DFT results

PBEsol on HSE06 geometries gives the complex formed by a F-for-O substitution and a Ca-for-Ga substitution in β-Ga2O3 (space group C2/m) (charge +1, spin 1/2, on the O site with 3 Ga at a mean 1.91 Å and the Ga site with 6 O at a mean 2.00 Å, about C1 symmetry) a N↑ − N↓ summed over all Ca atoms of 0.00 electrons, a N↑ − N↓ summed over all F atoms of 0.00 electrons, a N↑ − N↓ summed over all Ga atoms of -0.01 electrons and a N↑ − N↓ summed over all O atoms of 1.02 electrons.